DFT results

Calculations on an In atom (neighbours O at 2.13, 2.13, 2.14, 2.16, 2.17 and 2.35 Å; nearest metal Ga at 2.98 Å; 2.5 Å from the defect) at interstitial H (charge +1; as a hydroxyl; nearest metals In at 2.5 Å, In at 2.5 Å, In at 2.6 Å, In at 3.1 Å and Ga at 3.3 Å) in a-InGaZnO (In:Ga:Zn = 3:2:1) with DFT-r2SCAN (remark: such values missed their lab check, which had only other elements; a learned potential made the glass) yield a C_Q(¹¹⁵In) of 184 MHz and an EFG tensor asymmetry of 0.26.
With DFT-r2SCAN, we obtain for an In atom (bonded to 5 O; 3.99 Å from the defect) at interstitial H (charge +1; as a hydroxyl; nearest metals Zn at 2.3 Å, Zn at 2.5 Å, Zn at 2.8 Å, Ga at 3.1 Å and Zn at 3.1 Å) in amorphous In-Ga-Zn oxide (In:Ga:Zn = 3:1:2) (remark: such values missed their lab check, which had only other elements; a learned potential made the glass) a C_Q(¹¹⁵In) of -158 MHz and an EFG tensor asymmetry of 0.62.
Calculations on an In atom (bonded to 6 O; to 5 O without the defect; 3.12 Å from the defect) at interstitial H (charge +1; as a hydroxyl; nearest metals In at 2.8 Å, In at 2.9 Å, In at 2.9 Å, In at 3.0 Å and In at 3.0 Å) in a-InGaZnO (In:Ga:Zn = 10:1:1) with LAK on r2SCAN geometries (remark: such values missed their lab check, which had only other elements; a learned potential made the glass; includes a lasting rearrangement of the glass) yield a C_Q(¹¹⁵In) of -218 MHz.
Calculations on an In atom (bonded to 5 O and 1 H; to 6 O without the defect; 2.02 Å from the defect) at an O vacancy holding one H (charge +1; as H on metal; the missing O was bonded to 2 In and 2 Ga; nearest metals Ga at 2.0 Å, In at 2.0 Å, In at 2.2 Å, Ga at 2.5 Å and Ga at 3.7 Å) in indium gallium oxide (amorphous, 2 In per 1 Ga) with HSE06 on r2SCAN geometries (remark: such values missed their lab check, which had only other elements; a learned potential made the glass) yield a C_Q(¹¹⁵In) of -121 MHz.
With r2SCAN with semicore states, we obtain for an In atom (bonded to 6 O at 2.09 to 2.52 Å) in a-InGaZnO (In:Ga:Zn = 1:1:4) (no defects, quench #6) (remark: such values missed their lab check, which had only other elements; a learned potential made the glass; the sign means little, as η is near 1) a C_Q(¹¹⁵In) of 264 MHz.
With LAK on r2SCAN geometries, we obtain for an In atom (bonded to 6 O; 3.54 Å from the defect) at interstitial H (charge -1; as H on metal; nearest metals Zn at 1.7 Å, Zn at 1.8 Å, Zn at 2.8 Å, Zn at 3.1 Å and In at 3.5 Å) in indium zinc oxide (amorphous, 1 In per 1 Zn) (remark: such values missed their lab check, which had only other elements; a learned potential made the glass; usually not the lowest form at this charge) a C_Q(¹¹⁵In) of -126 MHz.
Calculations on an In atom (bonded to 6 O at 2.02 to 2.60 Å) in amorphous In-Ga oxide (In:Ga = 3:1) (defect-free, quenched sample 7) with LAK on r2SCAN geometries (remark: such values missed their lab check, which had only other elements; a learned potential made the glass) yield a C_Q(¹¹⁵In) of 346 MHz.
With HSE06 on r2SCAN geometries, we obtain for an In atom (bonded to 6 O; 3.64 Å from the defect) (the lower in coupling of 2 such) at an O vacancy (charge 0; the missing O was bonded to 3 In; nearest metals In at 1.6 Å, In at 1.9 Å, In at 2.1 Å, In at 3.6 Å and In at 3.6 Å) in indium zinc oxide (amorphous, 5 In per 1 Zn) (remark: such values missed their lab check, which had only other elements; a learned potential made the glass) a C_Q(¹¹⁵In) of 134 MHz.
Calculations on an In atom (bonded to 5 O; 2.91 Å from the defect) at interstitial H (charge +1; as a hydroxyl; nearest metals In at 2.7 Å, In at 2.8 Å, Zn at 2.8 Å, In at 2.9 Å and In at 3.1 Å) in amorphous In-Zn oxide (In:Zn = 2:1) with LAK on r2SCAN geometries (remark: such values missed their lab check, which had only other elements; a learned potential made the glass) yield a C_Q(¹¹⁵In) of 192 MHz.
With LAK on r2SCAN geometries, we obtain for an In atom (bonded to 5 O; to 6 O without the defect; 2.60 Å from the defect) at an O vacancy holding one H (charge +1; as H on metal; the missing O was bonded to 2 In and 1 Ga; nearest metals Ga at 1.8 Å, In at 2.1 Å, In at 2.6 Å, In at 3.2 Å and In at 3.7 Å) in a-InGaZnO (In:Ga:Zn = 3:1:1) (remark: such values missed their lab check, which had only other elements; a learned potential made the glass) a C_Q(¹¹⁵In) of 248 MHz.
Calculations on an In atom (bonded to 6 O; 2.76 Å from the defect) at an O vacancy holding two H (charge +2; as one H on metal and a hydroxyl; the missing O was bonded to 3 In; nearest metals In at 2.1 Å, In at 2.1 Å, In at 2.2 Å, In at 3.0 Å and In at 3.5 Å) in a-InGaZnO (In:Ga:Zn = 4:1:1) with DFT-r2SCAN (remark: such values missed their lab check, which had only other elements; a learned potential made the glass; the structure isn't a minimum in HSE06) yield a C_Q(¹¹⁵In) of -195 MHz and an EFG tensor asymmetry of 0.81.
With DFT-r2SCAN, we obtain for an In atom (bonded to 6 O; 3.74 Å from the defect) at interstitial H (charge -1; as a hydroxyl; nearest metals Ga at 2.3 Å, In at 2.7 Å, Zn at 2.7 Å, In at 2.9 Å and In at 3.0 Å) in amorphous In-Ga-Zn oxide (In:Ga:Zn = 2:1:3) (remark: such values missed their lab check, which had only other elements; a learned potential made the glass; the structure isn't a minimum in HSE06; it may ionize in a larger cell; metals trap two of the electrons, and in HSE06 such forms are almost never as stable as charge +1) a C_Q(¹¹⁵In) of 213 MHz and an EFG tensor asymmetry of 0.68.
With DFT-r2SCAN, we obtain for an In atom (with a share of the trapped electrons; neighbours O at 2.08, 2.20, 2.23 and 2.27 Å; nearest metal In at 3.09 Å; 1.98 Å from the defect) at an O vacancy (charge 0; the missing O was bonded to 4 In; nearest metals In at 1.7 Å, In at 2.0 Å, In at 2.3 Å, In at 2.7 Å and In at 3.4 Å) in amorphous In2O3 (remark: such values missed their lab check, which had only other elements; a learned potential made the glass) a C_Q(¹¹⁵In) of -135 MHz and an EFG tensor asymmetry of 0.80.
Calculations on an In atom (bonded to 6 O; 3.29 Å from the defect) at interstitial H (charge -1; as H on metal; nearest metals Zn at 1.7 Å, Ga at 2.0 Å, In at 2.2 Å, In at 2.3 Å and Zn at 2.9 Å) in a-InGaZnO (In:Ga:Zn = 2:3:1) with DFT-r2SCAN (remark: such values missed their lab check, which had only other elements; a learned potential made the glass; usually not the lowest form at this charge) yield a C_Q(¹¹⁵In) of 182 MHz and an EFG tensor asymmetry of 0.42.
With DFT-r2SCAN, we obtain for an In atom (bonded to 5 O; to 6 O without the defect; 3.42 Å from the defect) at an O vacancy with two H 4.3 Å away (charge 0; as two H on metals; the missing O was bonded to 4 In; the metals nearest to the vacant site are In at 2.2 Å, In at 2.7 Å, In at 2.7 Å, In at 2.9 Å and Zn at 3.0 Å) in indium zinc oxide (amorphous, 1 In per 2 Zn) (remark: such values missed their lab check, which had only other elements; a learned potential made the glass; includes a lasting rearrangement of the glass) a C_Q(¹¹⁵In) of 261 MHz and an EFG tensor asymmetry of 0.24.
With r2SCAN with semicore states, we obtain for an In atom (bonded to 6 O at 2.10 to 2.55 Å) in indium gallium oxide (amorphous, 1 In per 1 Ga) (no defects, quench #5) (remark: such values missed their lab check, which had only other elements; a learned potential made the glass) a C_Q(¹¹⁵In) of 298 MHz.
With HSE06 on r2SCAN geometries, we obtain for an In atom (bonded to 5 O and 1 H; to 6 O without the defect; 2.09 Å from the defect) at interstitial H (charge -1; as H on metal; nearest metals Ga at 1.8 Å, In at 2.1 Å, In at 2.4 Å, In at 3.3 Å and Ga at 3.5 Å) in amorphous In-Ga oxide (In:Ga = 1:2) (remark: such values missed their lab check, which had only other elements; a learned potential made the glass; usually not the lowest form at this charge; includes a lasting rearrangement of the glass) a C_Q(¹¹⁵In) of -244 MHz.